Calculated properties

SnPtO4 (space group #12), 2D sheet, N = 3 layers by LDA -> calculated energy gap 2.0 eV